First-principles data

When CuNi₂(HPO₄)₂(OH)₂ in P2₁/c is calculated with HSE06 hybrid DFT, the calculated electronic band gap is 4.2 eV.
We ran HSE06 hybrid DFT on TmGaO₃ in P6₃/mmc (remark: 4f levels left out) and found that its calculated electronic band gap is 4.5 eV.